DFT results

interstitial H in amorphous In2O3, 180-atom sample no. 2 / HSE06 (relaxed in HSE06) + transition-state theory with r2SCAN prefactors (remark: a learned potential made the glass; the activation energy is too high, to judge by measurements) / activation energy of the defect's diffusivity at charge +1, 100 to 400 °C: 1.18 eV / log D_0 (base 10, D_0 in cm²/s) from the Arrhenius relation D = D_0 exp(-E_a/kT), q = +1, 100 to 400 °C: -1.8
single Rh atom on suspended monolayer h-BN with a six-atom nanopore (one ring missing) / rev-vdW-DF2 on r2SCAN+rVV10 geometries (remark: the same calculation in r2SCAN+rVV10 missed its lab check) / E_ads at the most favorable site, referenced to the isolated atom, positive for binding: 6.42 eV / ΔE at the most stable site, relative to an adatom on the defect-free sheet: -5.09 eV
Ga2O3 in the amorphous state, O atom (bonded to 3 Ga; 2.83 Å from the defect) (the lower in shift of 2 such) at an O vacancy holding one H (charge +1; as H on metal; the missing O was bonded to 3 Ga; nearest metals Ga at 1.8 Å, Ga at 2.0 Å, Ga at 2.9 Å, Ga at 3.0 Å and Ga at 3.4 Å) / DFT (r2SCAN) (remark: not checked against measurements; a learned potential made the glass; without the cell's charged background, about 0.2 eV higher per unit of positive charge; with the core hole its sign may differ) / initial-state O 1s core-level shift (CLS) from the mean O binding energy in the defect-free film: -0.12 eV / defect-induced initial-state shift in the O 1s binding energy of the same atom: 0.07 eV
the aqueous reaction H2O + Ge(OH)3(OGeF(OH)2) → GeF(OH)3 + Ge(OH)4, undissociated molecules at 1 mol/L in pure water, no explicit solvent / r2SCAN-D4/SMD//B3LYP-D4 (remark: checked against only a few measurements) / Gibbs free energy of reaction at 25 °C: -8.4 kJ mol⁻¹
Si(111) with a monolayer of H (one on each outermost Si atom), etch step (*Si)GeCl3 + H2O(g) → *SiH + GeCl3(OH)(g) (H2O breaking the last Ge-Si back bond), periodic slab with a lateral area of 1.15 nm² / rev-vdW-DF2//r2SCAN+rVV10 (remark: not checked against measurements) / pre-reaction adsorption energy (negative = favorable): -0.24 eV / reaction energy from separated reactants to separated products: 0.64 eV / reaction energy before product desorption (relative to isolated reactants): 0.32 eV / E_des of the gaseous product: 0.32 eV
gaseous NiCpF, name: (cyclopentadienyl)fluoronickel / ωB97M-V without VV10//ωB97X-D3(BJ) (remark: not checked against measurements) / rotationally averaged electronic polarisability in the static limit: 10.9 Å³
reaction Mo(Cp)* → Mo* + (Cp)* on Mo(110) / optB88-vdW//rev-vdW-DF2 (remark: the same calculation in rev-vdW-DF2 missed its lab check) / forward activation barrier from the adsorbed reactant: 0.11 eV
W17O47 (space group P2/m, #10) / rev-vdW-DF2 (remark: not checked against measurements; its phonons are doubtful; open d shells are described poorly without a U) / ΔH_f(298 K) from W(s) and O2(g, 1 bar), harmonic approximation: -2.259 eV atom⁻¹
CH2F⁺ + CN⁻ channel in the electron-impact ion-pair dissociation of gas-phase CH2FCN, parent molecule: fluoroacetonitrile / B2GP-PLYP-D3(BJ)//ωB97X-D3(BJ) (remark: not checked against measurements) / thermochemical onset at 0 K: 10.09 eV
the aqueous cleavage of the Si-O bond of Si(OCH3)2(CH2CH2CH3)-OCH3 by acid hydrolysis with H3O⁺, 3 further explicit waters, etchant at 1 mol/L, associative path / ωB97M-V/C-PCM//B3LYP-D4 (remark: this method missed its lab check; probably too high, as the hydronium must stay beside the bond) / Gibbs energy change ΔG for forming the prereaction complex from the separated reactants at 25 °C: 23.0 kJ mol⁻¹ / ΔG‡(TS1) vs. separated reactants (Si–O formation, 25 °C): 82.7 kJ mol⁻¹ / ΔG(separated reactants → intermediate adduct) at 25 °C: 68.9 kJ mol⁻¹ / Gibbs free energy of TS2 (Si–O bond cleavage with H transfer) relative to the separated reactants at 25 °C: 72.2 kJ mol⁻¹ / Gibbs free energy change from the separated reactants to the product complex at 25 °C: 26.5 kJ mol⁻¹
freestanding (100)-oriented HfO2 thin film 4 cation layers thick, cut from the ferroelectric orthorhombic Pca2_1 phase, polar c direction, relaxed lateral lattice parameters, as-cut area basis, both faces bare / HSE06 on r2SCAN+rVV10 geometries (remark: not checked against measurements; the film left that phase as it relaxed, and what it became depends on the search) / surface excess energy per unit area relative to the parent crystal, averaged over both sides: 0.980 J/m² / relative energy with the bulk monoclinic (P21/c) phase set to zero: 458.9 meV per cation / vacuum-level difference ΔE_vac between the two sides (absolute value): 0.00 eV
gas-phase reaction GaHBr2 → GaHBr + Br / a collision-limit estimate on ωB97M(2)//PBE0-D3(BJ) (remark: not checked against measurements) / log10 of the upper-bound first-order rate constant (s⁻¹) in the high-pressure limit at 200 °C: -23.5 / log10 of the upper-bound first-order rate constant (s⁻¹) in the high-pressure limit at 300 °C: -16.5 / log10 of the upper-bound first-order rate constant (s⁻¹) in the high-pressure limit at 400 °C: -11.6
methylated amorphous SiO2 with 2.8 Si-CH3/nm² and 1.4 OH/nm² (model of SiOCH), reaction O-[C3H9Si]* + Ru(acac)3 → O-Ru(acac)2* + [C3H9Si]acac (Ru(acac)3 = tris(acetylacetonato)ruthenium) at a full inhibitor layer of (dimethylamino)trimethylsilane (bound by SiMe3(NMe2) + H* → SiC3H9* + C2H7N; 0.7 per nm²), lateral cell area: 1.45 nm² / HSE06-D3(BJ)//r2SCAN+rVV10 (remark: not checked against measurements; a higher saddle may lie on the way; from a constrained structure, not a true saddle; one patch of a glass that a learned potential made; the slab may have a lower form) / energy of the transition state with respect to the separated reactants: 1.85 eV
centrosymmetric orthorhombic (Pbcn) Hf0.5Zr0.5O2 with Te dopants on 6.25% of the metal sites, fully relaxed, single Hf15Zr15Te2O64 SQS / HSE06 on r2SCAN+rVV10 geometries (remark: not checked against measurements) / calculated bandgap energy (counting any defect levels): 4.35 eV
amorphous In-Zn-O with In:Zn = 1:3, In atom (neighbours O at 2.12, 2.13, 2.21, 2.24 and 2.25 Å; nearest metal Zn at 2.90 Å; 4.15 Å from the defect) at an O vacancy (charge +1; the missing O was bonded to 1 In and 3 Zn; nearest metals Zn at 1.8 Å, Zn at 2.0 Å, Zn at 2.4 Å, In at 2.6 Å and Zn at 3.1 Å) / DFT (r2SCAN) (remark: a learned potential made the glass; it may ionize in a larger cell; this form is never the stable one in HSE06) / s-projected atomic spin population (PAW sphere): 0.003 electrons / p-orbital spin population in the atom's PAW sphere: 0.001 electrons / d contribution to the atomic spin moment inside the PAW sphere: 0.000 electrons
an isolated pair of neutral In and Os atoms, lowest electronic state found, classical scattering by the repulsive part of the potential, In striking Os at rest, by laboratory energy / scalar-relativistic r2SCAN (remark: not checked against measurements) / nuclear stopping cross section at 160 eV: 415 eV Å² / nuclear stopping cross section at 481 eV: 811 eV Å² / nuclear stopping cross section at 1604 eV: 1570 eV Å² / nuclear stopping cross section at 4811 eV: 2660 eV Å²
electron-impact dissociative attachment of SiHF gas forming SiF and H⁻ / r2SCAN-D4//ωB97X-D3(BJ) (remark: not checked against measurements) / thermochemical onset at 0 K: 2.34 eV
acid-hydrolytic rupture of the Si–N linkage of Si(OH)2F-NHSiH3 (a molecular model of silicon nitride) by H3O⁺ in aqueous media, with 3 extra explicit water molecules and 1 M etchant, via an associative route / ωB97M-V/SMD//B3LYP-D4 (remark: this method missed its lab check) / Gibbs free energy change from the separated reactants to the product complex at 25 °C: -28.8 kJ mol⁻¹
otherwise H-terminated Si(001)-(2×1), reaction NH3(g) → NH2* + H* (dissociative adsorption) at the two atoms of one dimer (bare Ge and bare Ge), 2.36 nm² slab cell / transition-state theory on r2SCAN+rVV10 (remark: this method missed its lab check on barriers) / log10 of the rate constant in s⁻¹ from the adsorbed state at 800 °C: 7.3 / log10 of the rate constant in s⁻¹ from the adsorbed state at 1000 °C: 8.1
wurtzite AlN (space group P63mc), As on N's site, neutral / HSE06 (partly with r2SCAN force constants) + T-matrix (remark: not checked against measurements) / resonant frequency of phonon–defect scattering: 4.0 THz
amorphous InGaZnO4 (cooled at 270 K/ps), Ga atom (bonded to 4 O at 1.83 to 1.86 Å), defect-free, quenched sample 1 / DFT (r2SCAN) (remark: such values missed their lab check; a learned potential made the glass) / ⁷¹Ga quadrupole coupling constant (C_Q): 15.8 MHz / EFG asymmetry parameter η: 0.56
amorphous Si3N4 film surface with NH2 and NH site densities of 4.3 and 4.3 nm⁻², respectively, reaction [C4H11O3Si]* + Ru(tmm)(CO)3 → [C4H11O3Si]Ru(tmm)(CO)2* + CO (Ru(tmm)(CO)3 = tricarbonyl(trimethylenemethane)ruthenium) at a full inhibitor layer of butyltrihydroxysilane (bound by Si(nBu)(OH)3 + NH2* → SiC4H11O3* + NH3; 3.4 per nm²), less one molecule per cell,, lateral cell area: 1.16 nm² / rev-vdW-DF2//r2SCAN+rVV10 (remark: not checked against measurements; its edge-sharing tetrahedra may be unusually reactive; one patch of a glass that a learned potential made; the reference layer relaxed to a lower form; the slab has a lower form) / energy of the transition state with respect to the separated reactants: 1.23 eV / E_a from the adsorbed state: 1.86 eV / final-state energy with products adsorbed, relative to reactants at infinite separation: 0.95 eV / reaction energy from the separated reactants to the separated products: 0.97 eV
amorphous Ta2O5 film surface with an areal OH density of 4.7/nm², reaction O-[C3H9Si]* + Ru(EtCp)2 → O-Ru(EtCp)* + [C3H9Si]EtCp (Ru(EtCp)2 = bis(ethylcyclopentadienyl)ruthenium) at a full inhibitor layer of (dimethylamino)trimethylsilane (bound by SiMe3(NMe2) + H* → SiC3H9* + C2H7N; 3.9 per nm²), less one molecule per cell,, lateral cell area: 1.27 nm² / optB88-vdW//r2SCAN+rVV10 (remark: not checked against measurements; one patch of a glass that a learned potential made; the slab has a lower form) / final-state energy with products adsorbed, relative to reactants at infinite separation: 1.65 eV / reaction energy from the separated reactants to the separated products: 2.77 eV
[Ni(C2H4NO2)(H2O)4]⁺ dissolved in water, octahedral, triplet, ligand bound by 1 amine N and 1 carboxyl O; ligand, in any protonation state: glycinate / ωB97M-V/SMD//B3LYP-D4 with no outer waters / ligand carboxyl O–Ni Wiberg bond order: 0.20 / WBI(Ni–N_amine): 0.23 / Ni–O(water) Wiberg bond order: 0.15